[Cu(C5H10NO2S)(H2O)2] dissolved in water, tetrahedral, singlet, ligand bound by 1 amine N and 1 thioether S; ligand, in any protonation state: L-methioninate; B3LYP-D4/C-PCM with 12 explicit outer waters; ⟨r(Cu–N_amine)⟩: 2.108 angstrom; mean bond length from Cu to the ligand's thioether S: 2.271 Å; mean Cu–O(H2O) bond length: 2.191 angstrom; number of H-bonds donated by the solute to the outer waters: 2; total number of HBs accepted from the outer solvating waters: 4